| Compound | Space group | System | Method | Result |
|---|---|---|---|---|
| Ca2(BF4)3Cl | C2221 | - | r2SCAN meta-GGA | net magnetic moment 0.00 μB per atom |
| K2TcF6 | P-3m1 | - | r2SCAN meta-GGA | net magnetic moment 0.00 μB per atom |
| Pd3Ba2O4Cl2 | C2/m | no spin | r²SCAN+rVV10 | computed least direct gap 0.24 eV |
| TiFeBa2O6 | I4/mmm | - | r²SCAN+U | volume 12.7 Å³ per atom |